Calculated properties

According to GW (G₀W₀@HSE06), Rb3KS2 (space group #132) (start: HSE06) has a calculated energy gap of 4.2 eV.